{"compound": "monoclinic ZrHfSSe₃", "space_group": "Cm, no. 8", "system": "2D sheet, 1-layer", "method": "SCAN", "IP [eV]": 6.0}
{"compound": "(001) tetragonal CdTl₂GeSe₄ surface", "space_group": "I4̄2m, no. 121", "system": "slab thickness = 13.4 Å", "method": "r²SCAN", "IP [eV]": 5.4}
{"compound": "CdZn2Te3", "space_group": "Imm2", "system": "(010) surface, 6.6 Å film", "method": "HISS", "IP [eV]": 6.0}
{"compound": "(001) monoclinic ScSbO₄ surface", "space_group": "P2₁/c, no. 14", "system": "slab thickness = 7.9 Å", "method": "HISS", "IP [eV]": 8.5}